[MACE-MPA-0 (machine-learned potential)] γ-CuTi-type AgZr, (001) facet, thickness t = 13.1 Å: surface energy = 2.27 J/m²
[r²SCAN] ordered Ta₀.₅Nb₀.₅C (space group No. 123), Hf_Nb, 1 in every 8 substituted (remark: doubtful): substitution energy = -0.98 eV